Formula & Symmetry & Case & Theory & Calculated energy gap [eV] \\
\hline
C4H16B5NO11 & P1 & +0.75% biaxial strain in the (001) plane & HSE06+D3 & 7.20 \\
Cd3Hg3TeS3Se2 & Cm & - & PBEsol & 0.00 \\
PbIn2O4 & Fd-3m & on the lattice of CaIn2O4 & HSE06 & 3.18 \\
Fe3Co3PdNi5 & Pmm2 & at 16 GPa & AM05 & 0.00 \\